Computed values

Formula, Space group, Case, Method, Binding energy of the lowest direct exciton [eV], Refractive index at 589 nm with excitons
monoclinic benzene (C6H6), P21/c, biaxially strained by -1.5% in the (001) plane, HSE06+BSE, 2.194, 1.896